Computed values

Q: What does r2SCAN meta-GGA give for Cs2SnW3O12 (C2)?
A: The energy of formation is -2.3 eV/atom.

Q: What does r2SCAN meta-GGA give for V6W5Ge (No. 71)?
A: The resistivity times mean free path along worst axis is 14.9 ×10⁻¹⁶ Ω m².